Task: estimate the scalar-relativistic MP2 result for a pair of neutral He and O atoms in vacuum (most stable electronic state found, E = 0 for the dissociated atoms) (remark: not checked against measurements).
Answer: V(r = 0.05 Å) 3431.3 eV, V(r = 0.07 Å) 2214.5 eV, V(r = 0.1 Å) 1350.8 eV, V(r = 0.125 Å) 970.1 eV, V(r = 0.15 Å) 726.2 eV and V(r = 0.2 Å) 435.9 eV

Q: What does scalar-relativistic LDA give for a pair of neutral V and Cd atoms in vacuum (most stable electronic state found, E = 0 for the dissociated atoms) (remark: not checked against measurements)?
A: The V(r = 1.2 Å) is 59.49 eV, the V(r = 1.3 Å) is 39.23 eV, the V(r = 1.4 Å) is 25.83 eV, the V(r = 1.5 Å) is 17.01 eV, the V(r = 1.6 Å) is 11.15 eV and the V(r = 1.8 Å) is 4.559 eV.

Task: estimate the scalar-relativistic Hartree-Fock result for a pair of neutral Pd and Pb atoms in vacuum (most stable electronic state found, E = 0 for the dissociated atoms) (remark: not checked against measurements).
Answer: V(r = 0.9 Å) 504.3 eV, V(r = 1 Å) 322.5 eV and V(r = 1.1 Å) 209.8 eV

Task: estimate the scalar-relativistic r²SCAN result for a pair of neutral Li and Si atoms in vacuum (most stable electronic state found, E = 0 for the dissociated atoms) (remark: not checked against measurements).
Answer: V(r = 1.2 Å) 8.380 eV, V(r = 1.3 Å) 6.072 eV, V(r = 1.4 Å) 4.295 eV, V(r = 1.5 Å) 2.529 eV, V(r = 1.6 Å) 1.159 eV and V(r = 1.8 Å) -0.625 eV

Task: estimate the scalar-relativistic PBE0 result for a pair of neutral Li and W atoms in vacuum (most stable electronic state found, E = 0 for the dissociated atoms) (remark: not checked against measurements; lacks spin-orbit coupling, which matters here).
Answer: V(r = 0.7 Å) 123.0 eV, V(r = 0.8 Å) 75.81 eV, V(r = 0.9 Å) 47.35 eV, V(r = 1 Å) 29.84 eV, V(r = 1.1 Å) 19.10 eV and V(r = 1.2 Å) 12.58 eV

Q: What does scalar-relativistic ωB97M-V give for an isolated pair of neutral Ga and Hf atoms (lowest electronic state found, relative to the separate atoms) (remark: not checked against measurements; lacks spin-orbit coupling, which matters here)?
A: The V(r = 1 Å) is 167.7 eV, the V(r = 1.1 Å) is 106.6 eV, the V(r = 1.2 Å) is 68.55 eV, the V(r = 1.3 Å) is 44.41 eV, the V(r = 1.4 Å) is 28.94 eV and the V(r = 1.5 Å) is 18.93 eV.

Q: What does scalar-relativistic CCSD(T) give for a pair of neutral Fe and Ru atoms in vacuum (most stable electronic state found, E = 0 for the dissociated atoms) (remark: not checked against measurements)?
A: The V(r = 0.3 Å) is 7450.8 eV, the V(r = 0.35 Å) is 4995.3 eV, the V(r = 0.4 Å) is 3477.0 eV, the V(r = 0.45 Å) is 2481.1 eV, the V(r = 0.5 Å) is 1818.3 eV and the V(r = 0.6 Å) is 997.8 eV.

Task: estimate the scalar-relativistic Hartree-Fock result for a pair of neutral Y and Pt atoms in vacuum (most stable electronic state found, E = 0 for the dissociated atoms) (remark: not checked against measurements; lacks spin-orbit coupling, which matters here).
Answer: V(r = 1.1 Å) 149.0 eV, V(r = 1.2 Å) 92.79 eV, V(r = 1.3 Å) 57.80 eV, V(r = 1.4 Å) 35.61 eV, V(r = 1.5 Å) 21.55 eV and V(r = 1.6 Å) 12.66 eV

Task: estimate the scalar-relativistic MP2 result for a pair of neutral Ne and Sb atoms in vacuum (most stable electronic state found, E = 0 for the dissociated atoms) (remark: not checked against measurements).
Answer: V(r = 0.5 Å) 1002.5 eV, V(r = 0.6 Å) 570.7 eV, V(r = 0.7 Å) 348.4 eV, V(r = 0.8 Å) 223.7 eV, V(r = 0.9 Å) 143.8 eV and V(r = 1 Å) 90.27 eV

Q: What does scalar-relativistic ωB97M-V give for an isolated pair of neutral Ar and Rh atoms (lowest electronic state found, relative to the separate atoms) (remark: not checked against measurements)?
A: The V(r = 2 Å) is 0.889 eV, the V(r = 2.2 Å) is 0.095 eV, the V(r = 2.4 Å) is -0.140 eV, the V(r = 2.6 Å) is -0.173 eV, the V(r = 2.8 Å) is -0.147 eV and the V(r = 3 Å) is -0.021 eV.

Task: estimate the scalar-relativistic r²SCAN result for a pair of neutral He and Cu atoms in vacuum (most stable electronic state found, E = 0 for the dissociated atoms) (remark: not checked against measurements).
Answer: V(r = 1.2 Å) 3.000 eV, V(r = 1.3 Å) 1.864 eV, V(r = 1.4 Å) 1.212 eV, V(r = 1.5 Å) 0.833 eV, V(r = 1.6 Å) 0.606 eV and V(r = 1.8 Å) 0.367 eV

Q: What does scalar-relativistic Hartree-Fock give for a pair of neutral Pd and I atoms in vacuum (most stable electronic state found, E = 0 for the dissociated atoms) (remark: not checked against measurements)?
A: The V(r = 1.4 Å) is 47.66 eV, the V(r = 1.5 Å) is 30.72 eV, the V(r = 1.6 Å) is 19.58 eV, the V(r = 1.8 Å) is 7.459 eV, the V(r = 2 Å) is 2.101 eV and the V(r = 2.2 Å) is -0.482 eV.

Task: estimate the scalar-relativistic CCSD(T) result for a pair of neutral K and Zn atoms in vacuum (most stable electronic state found, E = 0 for the dissociated atoms) (remark: not checked against measurements).
Answer: V(r = 1.1 Å) 58.40 eV, V(r = 1.2 Å) 39.75 eV, V(r = 1.3 Å) 27.43 eV, V(r = 1.4 Å) 19.32 eV, V(r = 1.5 Å) 13.96 eV and V(r = 1.6 Å) 10.34 eV

Task: estimate the scalar-relativistic LDA result for an isolated pair of neutral Ge and Ir atoms (lowest electronic state found, relative to the separate atoms) (remark: not checked against measurements; lacks spin-orbit coupling, which matters here).
Answer: V(r = 1.6 Å) 4.068 eV, V(r = 1.8 Å) -3.240 eV and V(r = 2 Å) -5.875 eV

Task: estimate the scalar-relativistic PBE0 result for a pair of neutral Fe and Cu atoms in vacuum (most stable electronic state found, E = 0 for the dissociated atoms) (remark: not checked against measurements).
Answer: V(r = 0.25 Å) 8045.5 eV, V(r = 0.3 Å) 5202.7 eV, V(r = 0.35 Å) 3553.1 eV, V(r = 0.4 Å) 2480.7 eV, V(r = 0.45 Å) 1698.2 eV and V(r = 0.5 Å) 1185.2 eV

Task: estimate the scalar-relativistic CCSD(T) result for an isolated pair of neutral Cu and Rb atoms (lowest electronic state found, relative to the separate atoms) (remark: not checked against measurements).
Answer: V(r = 0.8 Å) 308.3 eV, V(r = 0.9 Å) 181.6 eV, V(r = 1 Å) 111.5 eV, V(r = 1.1 Å) 70.48 eV, V(r = 1.2 Å) 45.14 eV and V(r = 1.3 Å) 29.00 eV